Computed values

clean NiSi(010) (Pnma setting, b the shortest axis), surface Si atom (bonded to 4 Ni and Si, and to C of the adsorbate; 0.1 Å below the adsorbate-free surface's top heavy atom) beside intact adsorbed W(CO)6, θ = 0.89 nm⁻² / r2SCAN+rVV10 (remark: the thin slab distorts; the surface is metastable, as it has a lower form; a bond of the surface opens) / shortest bond length Si-Ni: 2.28 Å / longest bond length Si-Ni: 2.38 Å / bond length Si-Si: 2.51 Å / bond length Si-C (to the adsorbate): 1.85 Å